According to r2SCAN+rVV10, Ir(100) slab, initially bare, with H surface coverage of 3.4 atoms per square nanometre (lateral cell area of 1.18 nm²) has a number of broken back bonds per cell of 0.0.
At the r2SCAN+rVV10 level, initially clean diamond(100)-(2×1) with symmetric dimers after adsorption of 4.0 H atoms per nm² (lateral cell area of 1.01 nm²) (remark: r2SCAN+rVV10's magnetism here may be an artefact) shows a number of broken back bonds per cell of 0.0.
According to r2SCAN+rVV10, the fluorinated (111) surface of MgO bearing 13.1 bridging F per nm², following replacement of 6.6 O per nm² by 2 F apiece (lateral cell area of 0.92 nm²) (remark: a rebuilt layer, which a real surface needn't reach) has a number of broken back bonds per cell of 6.
According to r2SCAN+rVV10, Ru(0001) slab, initially bare, with N surface coverage of 11.9 atoms per square nanometre (lateral cell area of 0.76 nm²) (remark: a rebuilt layer, which a real surface needn't reach) has a number of broken back bonds per cell of 6.
At the r2SCAN+rVV10 level, initially bare CoSi2(111), ending in a Si-Co-Si trilayer, after adsorbing 0.9 H per nm² (lateral cell area of 1.10 nm²) shows a number of broken back bonds per cell of 0.0.
At the r2SCAN+rVV10 level, GaN(0001), with OH on three in four of the top Ga atoms and H2O on the rest, after adsorbing 7.6 HCl per nm² (1.05 nm² cell) (remark: a rebuilt layer, which a real surface needn't reach; the polar slab has an unscreened field; the starting surface has a lower form) shows a number of broken back bonds per cell of 6.
At the r2SCAN+rVV10 level, 4H-SiC(0001), with one H on each top Si atom, after adsorbing 2.0 HF per nm² (0.98 nm² cell) (remark: a rebuilt layer, which a real surface needn't reach; on the hexagonally stacked one of this polytype's two terraces) shows a number of broken back bonds per cell of 3.
At the r2SCAN+rVV10 level, an InP(110) slab with 2.0 HBr per nm² adsorbed on its originally bare surface (lateral cell area of 1.47 nm²) shows a number of broken back bonds per cell of 0.0.
At the r2SCAN+rVV10 level, O adsorbed on clean cubic TaN(100), coverage 20.8 nm⁻² (lateral cell area of 0.77 nm²) (remark: a rebuilt layer, which a real surface needn't reach; r2SCAN+rVV10's magnetism here may be an artefact; the slab may be too thin; the starting surface has a lower form) shows a number of broken back bonds per cell of 30.
At the r2SCAN+rVV10 level, Cu(111) slab, initially bare, with S surface coverage of 18.2 atoms per square nanometre (lateral cell area of 0.66 nm²) (remark: a rebuilt layer, which a real surface needn't reach) shows a number of broken back bonds per cell of 61.
According to r2SCAN+rVV10, Al(110) slab, initially bare, with N surface coverage of 1.1 atoms per square nanometre (lateral cell area of 0.90 nm²) has a number of broken back bonds per cell of 0.0.
According to r2SCAN+rVV10, initially bare Mo(100), after adsorbing 10.1 F per nm² (0.79 nm² cell) (remark: r2SCAN+rVV10's magnetism here may be an artefact) has a number of broken back bonds per cell of 0.0.